{"compound": "CuInSiTe4", "space_group": "I-4, no. 82", "method": "r2SCAN+rVV10", "elastic shear modulus [GPa]": 18.1, "elastic modulus (E) [GPa]": 46.2, "Poisson's ratio (μ)": 0.28, "mass density [g/cm^3]": 5.51, "bulk modulus [GPa]": 34.4, "universal anisotropy factor AU": 1.3}
{"compound": "FeLaNi4", "space_group": "P-6m2, no. 187", "method": "DFT (r2SCAN)", "elastic shear modulus [GPa]": 61.6, "elastic modulus (E) [GPa]": 161, "Poisson's ratio (μ)": 0.31, "mass density [g/cm^3]": 8.27, "bulk modulus [GPa]": 137, "universal anisotropy factor AU": 0.12}